a mean-field microkinetic model on r²SCAN+rVV10//rev-vdW-DF2 (worse than guessing on published processes) run on thermal ALD of Mo on Mo(110) using CpMo(CO)3H followed by NH3 and then H2, doses: 10 Pa for 2 s then 100 Pa for 10 s then 100 Pa for 10 s, with 5 s purges (remark: this model missed its lab check; the model has no sink for the precursor's carbon, so any that stays limits growth; no growth of Mo, with solid MoC favoured; that may be false, as this functional puts deposition too far uphill; not yet steady) finished: net growth per cycle of molybdenum at a deposition temperature of 300 °C = 0.032 atoms/nm²